Calculated properties

With DFT-r2SCAN, we obtain for trigonal Hg4Zn2S3Te3 (space group No. 156) (at 6 GPa) a relative volume change of -9.007 %. With HSE06+D3, we obtain for rhombohedral TiPt2S6 (space group No. 148) (at 6 GPa) a relative volume change of -13.18 %. Calculations on rhombohedral In3Se4 (space group No. 166) (at 1 GPa) with r2SCAN+D3(BJ) yield a relative volume change of -2.429 %. Calculations on B8 baria (at 12 GPa) with DFT-HSE06 yield a relative volume change of -11.68 %. Calculations on rhombohedral Mn6Si3Ge (space group No. 160) (at 3 GPa) with DFT-PBEsol yield a relative volume change of -1.515 %. With HSE06+D3, we obtain for rhombohedral carbon dioxide (space group No. 167) (at 0.5 GPa) a relative volume change of -5.688 %. With DFT-r2SCAN, we obtain for Hf2Zr2CN3 (space group P3m1) (at 1.5 GPa) a relative volume change of -0.573 %. Calculations on Ga4Al3As7 (space group R3) (at 2 GPa) with DFT-HSE06 yield a relative volume change of -2.555 %. With DFT-r2SCAN, we obtain for CoIr3Ge2 (space group P-6m2) (at 2 GPa) a relative volume change of -0.720 %. Calculations on monoclinic C16H6Cl2N4 (space group No. 14) (at 1 GPa) with r2SCAN+D3(BJ) yield a relative volume change of -6.256 %. Calculations on tetragonal ScZrTaO6 (space group No. 102) (at 20 GPa) with DFT-r2SCAN yield a relative volume change of -7.631 %. With DFT-r2SCAN, we obtain for tetragonal pentamolybdenum trisilicide (at 2 GPa) a relative volume change of -0.768 %.